rev-vdW-DF2 run on a-Al₂O₃ terminated by OH at an areal density of 7.2 nm⁻², band of the Al-O stretch of OH bonded to Al and Hf (one mode per cell) at the reacting site after the step O-H* + HfCl4 → O-HfCl3* + HCl, cell area 1.1 nm² (remark: one small patch, and a learned potential made the glass; other bonds also changed, which the equation doesn't show; the product may have lower forms) finished: average bond length for the stretching mode = 1.829 Å
rev-vdW-DF2 run on Ru(0001), with a quarter layer of O in hcp hollows (2×2), band of the symmetric Ru-N stretch of N bonded to two C and two Ru (mixed with the motion of the slab's own bonds; skeletal bend at N bonded to two C and two Ru; one mode per cell) at the reacting site after the step Ti(NMe2)4 → Ti(NMe2)3* + NMe2*, 1.0 nm² cell (remark: the product may have lower forms) finished: average bond length for the stretching mode = 2.125 Å
rev-vdW-DF2 run on Si(100)-(2×1) with 0.5 ML NH₂ and 0.5 ML H (one of each on every dimer, NH₂ all on one side of the row), band of the N-C stretch of CH3 bonded to N (mixed with the C-C stretch of CH3 bonded to C; N-C stretch of CH2 bonded to C and N; 2 modes per cell) at the reacting site after the step N-H* + Hf(NEtMe)4 → N-Hf(NEtMe)3* + HNEtMe, cell area 1.2 nm² (remark: the product may have lower forms) finished: average bond length for the stretching mode = 1.455 Å
PBEsol run on hydroxylated (101) face of α-cristobalite SiO₂ with 4.9 OH nm⁻² present as single silanols, band of the O-H stretch of weakly hydrogen-bonded OH bonded to Si (the higher in wavenumber of 2 such; one mode per cell) at the reacting site after the step O-H* + RuCpEt(CO)2 → O-Ru(C5H5)(CO)2* + C2H6, cell area 1.6 nm² (remark: the product may have lower forms) finished: average bond length for the stretching mode = 0.973 Å
PBEsol run on clean Mo(110), band of the C-C stretch of CH bonded to two C and Ru (the lower in wavenumber of 2 such; one mode per cell) at the reacting site after the step RuCp2 → Ru(C5H5)* + C5H5*, cell area 1.1 nm² (remark: the product may have lower forms) finished: average bond length for the stretching mode = 1.427 Å
r²SCAN+rVV10 run on a-HfO₂ terminated by OH at an areal density of 6.7 nm⁻², band of the Hf-Cl stretch of Cl bonded to Hf (mixed with the antisymmetric Hf-O stretch of OH bonded to two Hf; the higher in wavenumber of 2 such; one mode per cell) at the reacting site after the step O-HfCl3* + H2O → O-HfCl2(OH)* + HCl (earlier: HfCl4 binds at O-H and loses Cl as HCl), cell area 1.2 nm² (remark: one small patch, and a learned potential made the glass; the product may have lower forms) finished: average bond length for the stretching mode = 2.369 Å, Cartesian interatomic force constant along the bond = 12.3 eV/Å²
r²SCAN+rVV10 run on a-InGaZnO₄ terminated by OH at an areal density of 6.9 nm⁻², band of the O-H stretch of OH bonded to two Zn (one mode per cell) at the reacting site before the step O-H* + Si(OEt)4 → O-Si(OEt)3* + EtOH, cell area 1.2 nm² (remark: one small patch, and a learned potential made the glass) finished: average bond length for the stretching mode = 0.961 Å, Cartesian interatomic force constant along the bond = 50.0 eV/Å²
r²SCAN+rVV10 run on β-Si3N4(10-10) with 4.5 NH2 and 4.5 NH per nm², band of the Si-N stretch of NH bonded to Hf and Si (mixed with the Si-N stretch of NH2 bonded to Si; one mode per cell) at the reacting site after the step N-H* + HfCl4 → N-HfCl3* + HCl, 1.3 nm² cell (remark: the product may have lower forms) finished: average bond length for the stretching mode = 1.708 Å, Cartesian interatomic force constant along the bond = 19.7 eV/Å², share of the assigned vibration in the band = 47 %
r²SCAN+rVV10 run on clean Cu(111), band of the symmetric Si-C stretch of CH3 bonded to Si (one mode per cell) at the reacting site after the step SiMe3(NMe2) → SiMe3* + NMe2*, cell area 0.9 nm² (remark: the product may have lower forms) finished: average bond length for the stretching mode = 1.895 Å, Cartesian interatomic force constant along the bond = 12.4 eV/Å²
r²SCAN+rVV10 run on clean Ir(111), band of the Al-Cl stretch of Cl bonded to Al and Ir (one mode per cell) at the reacting site after the step AlCl3 → AlCl2* + Cl*, cell area 1.0 nm² (remark: the product may have lower forms) finished: average bond length for the stretching mode = 2.230 Å, Cartesian interatomic force constant along the bond = 6.9 eV/Å², share of the assigned vibration in the band = 79 %
r²SCAN+rVV10 run on Si₀.₅Ge₀.₅(100) surface with OH on the dimer Si and H on the dimer Ge, in a zigzag pattern along each row, band of the antisymmetric C-H stretch of CH3 bonded to Si (6 modes per cell) at the reacting site after the step O-H* + SiMe3(NMe2) → O-SiMe3* + HNMe2, cell area 1.2 nm² (remark: one random arrangement of the alloy; the product may have lower forms) finished: average bond length for the stretching mode = 1.095 Å, Cartesian interatomic force constant along the bond = 29.9 eV/Å²
PBEsol run on bare Ge(100), with buckled dimers (p(2×2)), band of the C-H stretch of CH2 bonded to C and N (the higher in wavenumber of 2 such; one mode per cell) at the reacting site after the step Hf(NEtMe)4 → Hf(NEtMe)3* + NEtMe*, 1.3 nm² cell (remark: another conformer than in r2SCAN+rVV10; the product may have lower forms) finished: average bond length for the stretching mode = 1.109 Å